Simulation summary

| Formula | Symmetry | Case | Theory | Remark | Result |
|---|---|---|---|---|---|
| monoclinic HfO2 | - | pair made of Hf-site La and O-site C (La_Hf–C_O), on the O site with 3 Hf neighbours at a mean 2.08 Å, net spin 1 μB at charge +2 and 2 μB at charge +1, in a metastable form at charge +1 | HSE06 hybrid DFT | it has rearranged away from the named sites; one charge is never the lowest (negative U) | ΔQ (+2/+1) 2.86 amu^½ Å; maximum atomic displacement between charge states +2 and +1 0.19 Å |
| 3C-SiC | F-43m | B on Si's site, net spin 1 μB at charge 0 and 0 μB at charge -1 | HSE06 hybrid DFT | - | ΔQ (0/-1) 1.83 amu^½ Å; maximum atomic displacement between charge states 0 and -1 0.36 Å |
| diamond cubic Si | Fd-3m | In on Si's site next to Te on Si's site, net spin 0 μB at charge +1 and 1 μB at charge 0 | HISS | depends on the cell's size | ΔQ (+1/0) 1.11 amu^½ Å; maximum atomic displacement between charge states +1 and 0 0.06 Å |
| wurtzite GaN | - | pair made of a N vacancy defect and Ga-site Al (Vac_N–Al_Ga), net spin 0 μB at charge +3 and 1 μB at charge +2 | DD-r²SCAN | one charge is never the lowest (negative U); the pair isn't bound at some charges | ΔQ (+3/+2) 3.88 amu^½ Å; maximum atomic displacement between charge states +3 and +2 0.31 Å |
| hafnium zirconium oxide (HfZrO4) | Pc | pair made of the H interstitial and Hf-site Ta (H_i–Ta_Hf), net spin 0 μB at charge -2 and 1 μB at charge -3 | r2SCAN meta-GGA | - | ΔQ (-2/-3) 1.91 amu^½ Å; maximum atomic displacement between charge states -2 and -3 0.12 Å |
| monoclinic Ga2O3 | - | pair made of an O vacancy defect and O-site C (Vac_O–C_O), on the O site with 3 Ga neighbours at a mean 1.91 Å and the O site with 4 Ga neighbours at a mean 2.01 Å, net spin 0 μB at charge 0 and 1 μB at charge -1 | HSE06 hybrid DFT | one charge is never the lowest (negative U) | ΔQ (0/-1) 9.82 amu^½ Å; maximum atomic displacement between charge states 0 and -1 1.11 Å |